Simulation summary

Crystal  Space group  Functional  Result
Rb2PoSe4  C2/m  r²SCAN+rVV10  electrons per atom (filled shells, Rb 4p) 6.0; band centre from the valence band top (filled shells, Rb 4p) -10.89 eV; electrons per atom (filled shells, Po 6p) 3.7; band centre from the valence band top (filled shells, Po 6p) -2.58 eV; electrons per atom (filled shells, Se 4p) 4.5; band centre from the valence band top (filled shells, Se 4p) -2.49 eV
Y4CS2  Cmmm  r2SCAN meta-GGA  energy of formation -1.52 eV/atom
Tl3Sm2TmSe6  C2/m  r²SCAN+rVV10 shifted to the HSE06 gap  refractive index at long wavelengths 2.74; electronic permittivity 7.53; refractive index at 589 nm 3.01; birefringence at long wavelengths 0.076; birefringence at 589 nm 0.098; onset of direct absorption at 1 per μm 2.75 eV
Mn2AlCr3Se8  R-3m  r2SCAN meta-GGA  shear modulus 30.6 GPa; Young's modulus 80.6 GPa; Poisson ratio 0.32; density 5.06 g/cm³; hydrostatic bulk modulus 74.1 GPa; universal anisotropy index 0.46
CaCu2  P6/mmm  r2SCAN meta-GGA  interband ε2 (0.5 eV) 34; interband ε2 (0.75 eV) 7.6; interband ε2 (1 eV) 4.6; interband ε2 (1.25 eV) 21; interband ε2 (1.5 eV) 14; interband ε2 (2 eV) 8.5
GdTa4O12  Pm  r2SCAN meta-GGA  energy of formation -3.06 eV/atom
Ca3Ga4Al4  Immm  r2SCAN meta-GGA  nearest neighbours (Ga–Ga) 2.54 Å; nearest neighbours (Ga–Al) 2.56 Å; nearest neighbours (Ca–Ga) 3.14 Å
NiCoSe2  P-4m2  r²SCAN + spin-orbit coupling  orbital moments (spins along c, Co) 0.072 μB; orbital moments (spins along b, Co) 0.089 μB